DFT results

Q: What does r²SCAN give for anatase TiO2 (I41/amd) with Ta on 1.56% of the Ti sites (4.6×10²⁰ cm⁻³) (periodic array of neutral dopants, at the undoped r2SCAN lattice, no spin-orbit coupling) (remark: not checked against measurements)?
A: The Fermi level position with respect to the conduction band edge (EF − Ec) is 0.212 eV.

Task: estimate the r²SCAN molecular dynamics result for the recoil ejection of F from the surface of clean Si(100)-p(2×2) buckled-dimer surface after addition of 16.9 F atoms per nm² (kick along the outward normal to the F atom, which has 1 F-Si bond to the surface and is outermost, 1.18 nm² cell at 0 K, one trajectory after a recoil of 4.419 eV, the departing fragment being the kicked atoms with any ligands that hung on them, less any that have broken away) (remark: may be off, as the trajectory didn't conserve energy well).
Answer: F_restore on the departing fragment, t = 241.64 fs 3.25 eV/Å and F_restore on the departing fragment, t = 287.51 fs 3.58 eV/Å

Task: estimate the r²SCAN+rVV10 result for a shorted FeCAP made of (001)-oriented Pca21 Hf0.5Zr0.5O2 and (100)-oriented, oxygen-terminated RuO2 electrodes (8 cation planes thick, ordered alloy, rutile RuO2 strained to fit the film, abrupt single-domain model, polarization counted from cubic fluorite, with 1/2 O added and 1/2 H added for each outermost cation at its top interface, polarized toward the top interface, at the interface that the polarization points away from) (remark: not checked against measurements).
Answer: area-normalised count of contacts from film zirconium to electrode oxygen 5.0 per nm², shortest contact distance between film Zr and electrode O atoms 2.18 Å, mean interfacial bond length between film Zr and electrode O 2.36 Å, area-normalised count of contacts from film zirconium to electrode ruthenium 7.6 per nm², shortest contact distance between film Zr and electrode Ru atoms 2.97 Å and mean interfacial bond length between film Zr and electrode Ru 3.39 Å

Task: estimate the DD-PBE0 on HSE06 geometries result for C on O's site next to La on Hf's site in monoclinic HfO2 (P21/c) (charge -2, spin 1/2, on the O site with 4 Hf at a mean 2.20 Å, about C1 symmetry, nucleus: Hf with 6 O at 2.05 to 2.34 Å and 1 C at 2.15 Å, 2.15 Å from the atom with the most spin) (remark: the isotropic part lacks core polarization).
Answer: isotropic component of the ¹⁷⁷Hf hyperfine tensor -16.4 MHz and ¹⁷⁷Hf anisotropic hyperfine parameter b (A∥ = a + 2b) 1.95 MHz

Q: What does B3LYP-D4/C-PCM give for the fifth transition state in the aqueous cleavage of the Si-N bond of Si(NH2)F2-NHSiH3 (a cluster model of silicon nitride) by H2PO4⁻ (3 further explicit waters, etchant at 1 mol/L, associative path; at this point: Si-N breaks)?
A: The silicon–nitrogen separation along the bond to the leaving group is 3.152 Å and the imag. freq. (abs. value) is 47 cm⁻¹.

Q: What does r²SCAN+rVV10 give for a gain peak (mostly the O-H stretch of OH bonded to three Al) in the infrared difference spectrum (after less before, reacting groups only, field normal to the surface, 20 cm-1 line width) of the step O-H* + HfCl4 → O-HfCl3* + HCl on hydroxylated α-Al2O3(1-102) with terminal and bridging OH densities of 4.1 and 4.1 nm⁻² (1.2 nm² cell) (remark: not checked against measurements; the product may have lower forms)?
A: The IR band strength gained per cell, quoted for a single line with the same peak height is 11 km/mol.

Q: What does r²SCAN give for the titanium-aluminum pair (Ti_Hf–Al_Zr) in ordered Hf0.5Zr0.5O2 (No. 7) (polar orthorhombic phase, Hf and Zr in alternate (001) planes, charge -1, atom: Ti with 7 O at 1.89 to 2.62 Å, part of the defect)?
A: The ground-state q_Bader(Ti) is 2.31 e.

Q: What does r²SCAN on HSE06 geometries give for Rh on Ga's site in InGaZnO4 (P2/m) (Ga and Zn ordered in rows, charge -1, spin 1/2, about Cs symmetry, nucleus: O with 2 Ga at 1.87 to 2.15 Å and 2 Zn at 1.99 Å, 3.67 Å from the atom with the most spin)?
A: The eQV_zz/h at the ¹⁷O nucleus is -2.43 MHz and the spin density integrated over the atom's Voronoi cell is 0.010 electrons.

Task: estimate the RPBE on r²SCAN geometries result for Nb interstitial in a-MoN (relaxed from the largest voids, mean over sites) (remark: the same calculation in r2SCAN missed its lab check; a learned potential made the glass; single hops understate the barrier to diffusion).
Answer: minimum single-hop barrier 1.30 eV and saddle-point energy of the lowest-barrier hop relative to bulk Nb 0.83 eV

Task: estimate the transition-state theory on r²SCAN+rVV10 result for the reaction Si-H + HBr → Si-Br + H2 of one molecule with one Si-H bond in hydrogenated amorphous silicon carbonitride (SiCN:H) with 21% H (modelled as Si46N32C26H28) (at one 1.49 Å bond picked for a low transition state, with the attacked Si bonded to 1 H and 3 C, and the leaving H to 1 Si) (remark: not checked against measurements; the glass is a bond-switching model; no tunnelling or back reaction).
Answer: log₁₀ A (pre-exponential factor A in s⁻¹, with zero-point correction, 25 °C) 13.1, log₁₀ A (pre-exponential factor A in s⁻¹, with zero-point correction, 400 °C) 13.1 and log₁₀ A (pre-exponential factor A in s⁻¹, with zero-point correction, 900 °C) 13.1

Q: What does r²SCAN give for PtAl2 intermetallic (No. 225) (fluorite-type structure, in shear on (111) along [-1-12], other stresses relaxed)?
A: The length of the most stretched Al–Al bond at 0% shear strain is 2.949 Å, the length of the most stretched Al–Al bond at 1.4% shear strain is 2.981 Å, the length of the most stretched Al–Al bond at 3.5% shear strain is 3.030 Å, the length of the most stretched Al–Al bond at 7% shear strain is 3.129 Å and the length of the most stretched Al–Al bond at 8.8% shear strain is 3.187 Å.

Task: estimate the r²SCAN result for an ordered alloy formed by replacing 1 out of every 8 Ti atoms with Ir in titanium nitride (TiN) (No. 225) (neutral Ti7IrN8 cell of symmetry Fm-3m, in tension along [100], other stresses relaxed).
Answer: transverse strain perpendicular to the loading direction and to [010] at 27.5% tensile strain -4.2 %

Task: estimate the LDA result for polar orthorhombic (Pca21) ZrO2 with Ba on 3.12% of the cation sites and Ta on 6.25% of the cation sites (stress-free, one quasi-random Zr29Ta2BaO64 cell, uniform polarization reversal through the tetragonal structure) (remark: not checked against measurements).
Answer: ΔE(reversed − initial), same dopant site occupancy -6.0 meV per formula unit and spontaneous polarization Ps (half the switched charge along c) 56.7 μC/cm2

Q: What does r²SCAN give for phosphorus on the silicon site in Si2N2O (No. 36) (net spin 0 μB at charge -1 and 1 μB at charge -2) (remark: it has rearranged away from the named sites; one charge is never the lowest (negative U); from an extrapolated curve; such values missed their lab check)?
A: The Franck–Condon relaxation energy in charge state -2 after a vertical transition from charge state -1 is 2.11 eV and the Huang–Rhys factor in charge state -2, starting from the geometry of charge state -1 is 73.

Q: What does r²SCAN on r²SCAN+rVV10 geometries give for an O atom (in CO2; bonded to C, and to Al of the surface) of reacted CO2 (turned into CH2NO2 (with NH2 from the slab, on Al)) on AlN(0001) surface with 3/4 of the topmost Al atoms terminated by NH2 and the remaining 1/4 by NH3 (coverage 1.00 per nm²) (remark: the slab has an unscreened polarization field; other products may be lower)?
A: The ground-state partial charge on O from Bader analysis is -1.42 e, the QTAIM charge of O in the presence of the core hole, including the hole's charge is -0.80 e and the extra electrons in the adsorbate's Bader volumes with the core hole relative to the ground state (overestimate of charge transfer) is 0.35.

Task: estimate the r²SCAN+rVV10 result for the band of the torsion of OH bonded to Hf (mixed with the antisymmetric Zr-Cl stretch of Cl bonded to Zr; one mode per cell) at the reacting site after the step Hf-O-H* + ZrCl4 → Hf-O-ZrCl3* + HCl (earlier: HfCl4 binds at O-H and loses Cl as HCl, then H2O replaces the grafted group's Cl with OH, releasing HCl (three times)) on α-cristobalite SiO2(101) slab bearing 4.9 single silanols (≡Si-OH) per square nanometer of surface (1.6 nm² cell) (remark: not checked against measurements; the product may have lower forms; less sure, as it couples to atoms that were held).
Answer: out-of-plane IR intensity per cell 11 km/mol

Task: estimate the r²SCAN+rVV10 result for a single Na adatom on monolayer WS2 (remark: this method missed its lab check on barriers).
Answer: hopping barrier along the easiest diffusion direction 0.078 eV

Q: What does HSE06 + one-dimensional multiphonon theory give for Cr on Sn's site in rutile SnO2 (P42/mnm) (net spin 1 μB at charge +1 and 2 μB at charge 0) (remark: the spin is unsure; other routes probably dominate; such values missed their lab check badly, and real capture can be far faster)?
A: The direct MPE hole capture cross section at 450 K (initial charge 0) is 1.2e-18 cm², the hole capture coefficient Cp at 300 K by direct multiphonon capture, initial charge state 0 is 1.3e-11 cm³/s and the Ea(σp) near 300 K, q = 0 before capture is -0.01 eV.

Q: What does r²SCAN+rVV10//rev-vdW-DF2 give for the reaction Ir(EtCp)(chd)* → Ir(cyclo[CH2CHCHCHCHCH])(EtCp)* + H* on Ir(111) precovered with 5.0 O per nm² (1.61 nm² cell, chd: 1,3-cyclohexadiene) (remark: the same calculation in rev-vdW-DF2 missed its lab check on clean surfaces' barriers)?
A: The ΔEa,app (covered − clean), with gas-phase reference states is -0.14 eV.

Q: What does PBEsol on rescaled r²SCAN geometries give for a freestanding (111) thin film (t = 1.53 nm) of Al2Sc intermetallic (No. 227) (13 atomic layers, both faces Al-terminated and cut 1.64 Å above the next Sc layer, 300 K, current along [10-1]) (remark: not checked against measurements)?
A: The Sharvin conductance per unit width is 7.97 G₀/nm, the specific ballistic conductance Gb/A is 0.406 ×10¹⁵ S/m², the per-area ballistic conductance ratio (G/A)/(G/A)_bulk is 0.745 and the conductivity normalised by its bulk value at the same constant τ is 0.639.

Task: estimate the LAK on r²SCAN geometries result for a Ga atom (neighbours O at 1.77, 1.78 and 1.80 Å; nearest metal Zn at 3.19 Å; 2.34 Å from the defect) at an O vacancy (charge +1; the missing O was bonded to 3 Ga and 1 Zn; nearest metals Ga at 1.7 Å, Ga at 1.9 Å, Ga at 2.3 Å, Zn at 2.4 Å and Ga at 3.1 Å) in amorphous Ga-Zn oxide (Ga:Zn = 1:2) (remark: a learned potential made the glass; this form is never the stable one in HSE06).
Answer: s-channel spin population in the atom's projector augmented-wave sphere -0.002 electrons, p spin population ρp inside the atom's PAW sphere -0.002 electrons and d component of the site-projected spin magnetisation (PAW sphere) 0.003 electrons

Task: estimate the optB88-vdW//rev-vdW-DF2 result for the reaction Sc(acac)3* → Sc(CH3C(O)CHC(CH2)O)(acac)2* + H* on Al/Sc-terminated Al3Sc(111) precovered with 4.9 CH3 per nm² (2.03 nm² cell, acac: acetylacetonate) (remark: the same calculation in rev-vdW-DF2 missed its lab check on clean surfaces' barriers).
Answer: energy barrier for the surface reaction from the adsorbed initial state 1.12 eV

Q: What does r²SCAN give for gold on the zirconium site in monoclinic ZrO2 (charge -3) (remark: such values missed their lab check)?
A: The O 1s ΔBE (initial state, defective minus perfect crystal, 2-atom average at 3.4 Å from the defect center) is -0.37 eV, the O 1s EB(defective) − EB(pristine) in the initial-state picture for an atom 3.5 Å from the defect centre is -0.43 eV and the O 1s EB(defective) − EB(pristine) in the initial-state picture for an atom 3.9 Å from the defect centre is -0.32 eV.

Task: estimate the transition-state theory on PBEsol result for a single gallium atom on the (0001) face of titanium (remark: the same calculation in r2SCAN+rVV10 missed its lab check on barriers; the program warned about an electronic state).
Answer: adatom hop rate per path along the easy diffusion direction at 25 °C 1.1e+11 s⁻¹